First-principles data

r2SCAN run on monoclinic hafnium oxide, Se(O) defect, charge 0, on the O site with 3 Hf at 2.04 to 2.14 Å (remark: such values missed their lab check, which had only other elements; the frozen core may make Hf's shifts 10 to 20% too large) finished: mean initial-state Hf 4f binding energy shift of 2 atoms at 2.4 Å from the defect centre, relative to the pristine crystal = -0.10 eV, initial-state shift in Hf 4f core-electron binding energy (ΔCEBE) from its perfect-crystal value, for a single atom 2.6 Å from the defect center = 0.13 eV, initial-state shift in Hf 4f core-electron binding energy (ΔCEBE) from its perfect-crystal value, for a single atom 2.9 Å from the defect center = 0.06 eV, initial-state shift in Hf 4f core-electron binding energy (ΔCEBE) from its perfect-crystal value, for a single atom 3.2 Å from the defect center = 0.09 eV, initial-state shift in Hf 4f core-electron binding energy (ΔCEBE) from its perfect-crystal value, for a single atom 3.4 Å from the defect center = 0.19 eV
LAK ΔSCF on r2SCAN geometries run on amorphous In-Zn oxide (In:Zn = 1:1), In atom (with a share of the trapped electrons; neighbours O at 2.08, 2.18, 2.33 and 2.57 Å; nearest metal Zn at 2.82 Å; 3.64 Å from the defect) at interstitial H (charge -1; as a hydroxyl; nearest metals Zn at 2.4 Å, Zn at 2.4 Å, Zn at 2.5 Å, In at 2.7 Å and In at 3.0 Å) (remark: not checked against measurements; a learned potential made the glass; it may ionize in a larger cell; metals trap two of the electrons, and in HSE06 such forms are almost never as stable as charge +1; without the cell's charged background, about 0.2 eV higher per unit of positive charge) finished: In 3d core-level shift (CLS) from the mean In binding energy in the pristine film = -0.58 eV
harmonic transition-state theory on rev-vdW-DF2 run on reaction Ru(dmbd)(CO)3* → Ru(dmbd)(CO)2* + CO* on Al-terminated RuAl(100), dmbd: 2,3-dimethylbutadiene (remark: this method missed its lab check on barriers) finished: decadic logarithm of the forward rate coefficient in s⁻¹ at 200 °C = 5.3, decadic logarithm of the forward rate coefficient in s⁻¹ at 300 °C = 6.6, decadic logarithm of the forward rate coefficient in s⁻¹ at 400 °C = 7.5, log10 k_b (s⁻¹ per site, unit coverages) at 300 °C = -4.8, log10 γ at 300 °C, γ = reaction probability per gas-surface collision = -2.0
transition-state theory on r2SCAN-D4//PBE0-D3(BJ) run on gas-phase reaction TiH(NMe2)3 → Ti(NMe2)2 + HNMe2 (remark: not checked against measurements; the saddle lies below the separated products; the program warned about an electronic state; the products need a change of spin) finished: log10[k∞(200 °C)/s⁻¹] = -10.1, log10[k∞(300 °C)/s⁻¹] = -5.9, log10[k∞(400 °C)/s⁻¹] = -3.0
rev-vdW-DF2//r2SCAN+rVV10 run on α-AlF3(01-12) with one extra AlF3 formula unit, ligand transfer F* + SiCl3(CH3) → Cl* + SiFCl2(CH3), which hands Cl to the added Al atom (originally bonded to 5 F), 1.92 nm² cell (remark: not checked against measurements) finished: adsorption energy E_ads prior to reaction, with negative values for exothermic adsorption = -0.64 eV, reaction energy at infinite separation of both reactants and products = -0.15 eV, reaction energy to the adsorbed products, referenced to the separated reactants, excluding desorption = -1.08 eV, desorption energy of the gaseous reaction product = 0.93 eV
PBE0-D3(BJ)//ωB97X-D3(BJ) run on gas-phase dissociative ionization e⁻ + Si(O)Me2 → Si(O)Me + CH3⁺ + 2 e⁻ (remark: not checked against measurements) finished: thermodynamic threshold energy at 0 K = 13.52 eV
r2SCAN run on sinoite (disilicon dinitride oxide), Pt(Si) defect (remark: the spin is unsure) finished: Pt local moment for q = +1 (PAW sphere) = 0.38 μ_B, Pt local moment for q = -1 (PAW sphere) = 0.54 μ_B, Pt local moment for q = -3 (PAW sphere) = 0.50 μ_B
rev-vdW-DF2 run on solid Ga(C13H20N2O2)Cl (C13H20N2O2 has SMILES CC([O-])=CC(C)=NCCCN=C(C)C=C(C)[O-]), molecular crystal, space group P-1, 2 formula units per primitive cell finished: crystal density = 1.576 g/cm3
r2SCAN run on a-In2O3:O_i, at a site where it rests at charge 0 as a peroxide ion, with O bonded to In at 2.17 Å, In at 2.46 Å, In at 2.46 Å, and O bonded to In at 2.12 Å, In at 2.22 Å (remark: a learned potential made the glass; not checked against measurements, and a related check on crystals missed; a single hole may be bound too weakly; one site in one model; includes a lasting rearrangement of the glass) finished: effective correlation energy U_eff = -0.33 eV
ωB97M-V//ωB97X-D3(BJ) run on gas-phase dissociation GaMe2(O2CH) → GaMe(O2CH) + CH3 (remark: not checked against measurements) finished: bond dissociation energy at 0 K = 3.34 eV
r2SCAN+rVV10 run on clean Ru(0001), reaction WF5* → WF4* + F* (further dissociation; following WF6 → WF5* + F*; the grafted W is bonded to three Ru of the surface), 1.01 nm² cell finished: zero-point correction to the activation barrier = -0.01 eV, zero-point vibrational energy (ZPVE) correction to the reaction energy = -0.02 eV
PBE0-D3(BJ) run on gas-phase reaction Al(CH3CH(CH2)CH3)Cl2 → AlHCl2 + CH3C(CH2)CH3 finished: imaginary-mode wavenumber at the first-order saddle point, sign dropped = 652 1/cm, TS C···H distance (bond cleavage) = 1.732 Å, TS Al···C distance (bond cleavage) = 2.044 Å, r(Al···H) of the newly forming bond in the transition structure = 1.654 Å
HSE06 on r2SCAN+rVV10 geometries run on CaZrO3 in its perovskite form, (001) film at -3% biaxial strain, space group P21/m (remark: not checked against measurements) finished: computed band-gap energy = 5.7 eV
r2SCAN run on interstitial H in amorphous In-Ga-Zn oxide (In:Ga:Zn = 5:1:3), charge 0, with H bonded to Zn at 1.74 Å, and 2.42 Å from the nearest O (remark: a learned potential made the glass) finished: q_Bader(H) = -0.10 e
r2SCAN with HSE06 band edges run on low quartz (silica), Pd(Si) defect (remark: not converged with the cell's size; less sure for a partly filled d or f shell; a charge may not be stable; the carriers may be the host's own; the host's gap may be too narrow) finished: (+2/+1) level relative to the valence band maximum = 0.13 eV, (+2/+1) level's depth below the conduction band minimum = 7.67 eV
B3LYP-D4/C-PCM run on second transition state in the aqueous cleavage of the Si-N bond of Si(OSiH3)(NH2)2-NHSiH3 (a cluster model of silicon oxynitride) by water (helped by H3PO4), 3 further explicit waters, etchant at 1 mol/L, associative path; at this point: 2 H transfers finished: Si–N(leaving group) distance = 1.723 Å, magnitude of the unstable-mode frequency = 419 1/cm